Q: What does PBEsol+DMFT give for neutral antisite vanadium on the Ta sublattice in TaVPt₆ [P4/mmm] (cell size N_atoms = 32)?
A: The largest screened d-shell local moment in the paramagnetic phase is 2.016 μ_B and the largest instantaneous d-shell magnetic moment is 2.529 μ_B.

Task: estimate the DFT-PBEsol result for the neutral point defect V_Cl in KNiRhCl₆ [P312] (cell size N_atoms = 27).
Answer: calculated maximum gap around the Fermi energy 0.368 eV and calculated E_LUMO − E_HOMO 0.368 eV

When KIO2F2 (Pca21) is measured, the formation enthalpy is -876.6 kJ/mol (single crystal, 298 K).
Q: What does DFT-PBEsol give for KIO₂F₂ [Pca2₁]?
A: The enthalpy of formation is -1.56 eV/atom.

Task: estimate the SOGGA result for Co₃PtNi₂ [I4₁/amd] (remark: doubtful: it includes the strain energy of another functional's geometry).
Answer: enthalpy of formation -0.03 eV/atom

Q: What does DFT-HSE06 give for Rb₂AgAuH₆ [I4/mmm]?
A: The V/N is 17.1 Å3/atom.

Q: What does PET-MAD-S 1.6 (machine-learned potential) give for SnGeSe₂Te₂ [P1]?
A: The enthalpy of formation is -0.23 eV/atom.

Task: estimate the vdW-DF3-opt1 result for AlB₂P₂As(1 0 0) surface [C2] (15.4 Å slab) (remark: doubtful: it includes the strain energy of another functional's geometry).
Answer: E_surf 1.41 J/m^2

Q: What does SG4 give for La₂NiAgZn(0 0 1) surface [P2₁/m] (20.7 Å slab) (remark: doubtful: it includes the strain energy of another functional's geometry)?
A: The E_surf is 0.82 J/m^2.

In the lab, TiB2 (P6/mmm) shows a work function of 3.95 eV (probably effective work function, thermionic emission).
Task: estimate the HSE12s result for hexagonal TiB₂(10-11) surface (12.1 Å slab).
Answer: workfunction 4.55 eV

Task: estimate the DFT-r2SCAN result for Sn substituting for Ta in L12 TaCo3 [Pm-3m] (1 in 8).
Answer: density of electronic states g(E) within roughly 0.4 eV on either side of the Fermi level 0.879 states/eV per atom

Task: estimate the DFT-r2SCAN result for InGaAlAs3 [P3m1].
Answer: electron effective mass 0.06 mₑ

Task: estimate the HISS result for YCu₄Zn₂(1 0 0) surface [I4/mmm] (15.9 Å slab).
Answer: density of electronic states g(E) within roughly 0.2 eV on either side of the Fermi level 0.335 states/eV per atom

Q: What does vdW-DF2 give for Hg₃S₂Se(0 1 0) surface [Cc] (12.7 Å slab)?
A: The ionisation energy is 5.47 eV.

Task: estimate the DFT-r2SCAN result for Ga5PAs2Sb2 [Cm].
Answer: electron effective mass 0.05 mₑ

Task: estimate the DFT (LDA) result for a nanosheet of ZrCl [P-3m1] (number of layers: 1).
Answer: density of electronic states g(E) within roughly 0.2 eV on either side of the Fermi level 0.563 states/eV per atom

Task: estimate the DFT-HSE06 result for ZrMn₂B₂ [I4/mmm].
Answer: density of electronic states g(E) within roughly 0.2 eV on either side of the Fermi level 0.339 states/eV per atom, spin polarisation near the Fermi level -12.19 % and largest on-site spin moment 3.027 μ_B

Task: estimate the BEEF-vdW result for Zr₂CrZn(1 1 0) surface [P4/mmm] (6.9 Å slab).
Answer: workfunction 4.28 eV

Task: estimate the DFT-HSE06 result for La₃NOS₂ [C2/m].
Answer: calculated Eg 2.95 eV

Q: What does DFT-r2SCAN give for A15 V₃Au?
A: The density of electronic states g(E) within roughly 0.4 eV on either side of the Fermi level is 1.355 states/eV per atom.

Task: estimate the DFT-PBEsol result for ScCr₆Ge₆(10-11) surface [P6/mmm] (3.8 Å slab) (remark: doubtful: the cells may be in different spin or electronic states, so their differences needn't come from the stated change).
Answer: density of electronic states g(E) within roughly 0.2 eV on either side of the Fermi level 0.535 states/eV per atom

Task: estimate the DFT-r2SCAN result for Mg substituting for Al (site 1 of 2) in D022 VAl3 [I4/mmm] (1 in 27).
Answer: a-axis lattice constant 3.757 angstrom, c lattice constant 8.256 angstrom, doped-site bond distance d_avg, averaged over the 12 nearest neighbours 2.772 angstrom and volume change per atom 0.843 %

Task: estimate the r²SCAN+D3(BJ) result for the neutral point defect Vac_S (site 1 of 4) in VMo₂TaS₈ [P-6m2] (36-atom cell, μi = μi(pure element)) (remark: doubtful: it includes the strain energy of another functional's geometry).
Answer: defect formation enthalpy ΔHf 3.36 eV

Q: What does HSE12 give for the point defect Li_Cu (site 2 of 3) in Co₂NiCu₃Al₆ [P1] (substituted fraction x = 1/9)?
A: The density of electronic states g(E) within roughly 0.4 eV on either side of the Fermi level is 0.166 states/eV per atom, the spin polarisation near the Fermi level is -8.90 % and the largest on-site spin moment is 1.565 μ_B.

Experimentally, Mg3La (DO3, Fm-3m) has a formation enthalpy of -0.134 eV/atom.
Task: estimate the DFT-HSE06 result for Mg₃La [P6₃/mmc] (remark: doubtful: it includes the strain energy of another functional's geometry).
Answer: enthalpy of formation -0.14 eV/atom